Computed values

Compound, Space group, System, Theory, Remark, Result
SiTi, Pnma, "Ru hopping between interstitial positions, b < c < a", PBEsol on r2SCAN geometries, not checked against measurements, "activation energy for migration in the [010] direction 1.17 eV; migration energy for three-dimensional diffusion 1.56 eV; solution energy at the highest saddle point, relative to bulk Ru 4.66 eV"
diffusion of the pair of substitutional S and a vacancy on Al sites along the coincidence interface of Al3Sc(111) with Ru(0001), -, "matched at 3:13 surface cells, rotated by 16.1°, Ru strained by 2.7% and 2.7%", PBEsol, the same calculation in r2SCAN missed its lab check; an idealized interface, "energy barrier to migration along [10-1] 1.62 eV; energy barrier to migration along [-12-1] 1.62 eV; migration barrier along the easiest direction, referenced to bulk 0.27 eV; migration barrier in the easiest direction minus the bulk's, plus the segregation energy -0.54 eV"
CNTi2, I41/amd, "vacancy-assisted Pt migration, atomically ordered alloy, impurity substituting for titanium and paired with a vacant titanium site", RPBE on r2SCAN geometries, not checked against measurements; activation energies built on it missed their lab check, "migration energy for three-dimensional diffusion 3.45 eV; highest transition-state energy among the impurity hops, referenced to the ground-state impurity–vacancy complex 1.59 eV"
hexagonal La2O3, P-3m1, "Ca hopping between interstitial positions, path: the lowest for long-range travel within one plane, charge +2", r2SCAN, not checked against measurements, "activation barrier for hopping 1.62 eV; ΔVm (> 0 if the migration barrier rises under compression) 19.6 Å³; strain derivative of the migration barrier for biaxial strain in the (001) plane (tensile positive) 254 meV/%; minimum strain derivative of the migration barrier over orientations, uniaxial stress along [100] (tensile strain positive) 19 meV/%; maximum strain derivative of the migration barrier over orientations, uniaxial stress along [100] (tensile strain positive) 68 meV/%"
diffusion of the pair of substitutional Al and a vacancy on Hf sites along the (100) twin boundary in monoclinic HfO2, -, q = -5 e, r2SCAN, this method missed its lab check; no finite-size charge correction, "energy barrier to migration along [010] 3.43 eV; energy barrier to migration along [001] 3.05 eV; migration barrier along the easiest direction, referenced to bulk -0.11 eV"
diffusion of the pair of substitutional Mo and a vacancy on Si sites along the Σ11 (113)[1-10] symmetric tilt grain boundary in fluorite NiSi2, -, -, RPBE, not checked against measurements, energy barrier to migration along [1-10] 1.72 eV; energy barrier to migration along [33-2] 2.12 eV
CW, P-6m2, Cr hopping between interstitial positions, r2SCAN, not checked against measurements, "migration barrier within the (001) plane 2.92 eV; upper bound on the 3D migration barrier 3.64 eV; solution energy at the highest saddle point, relative to bulk Cr 10.82 eV"
TiC, Fm-3m, "Os migration by the vacancy mechanism, on Ti's site, paired with a vacancy of Ti", r2SCAN, not checked against measurements; a lower path may be missing; activation energies built on it missed their lab check, "migration energy for three-dimensional diffusion 6.23 eV; highest transition-state energy among the impurity hops, referenced to the ground-state impurity–vacancy complex 6.23 eV"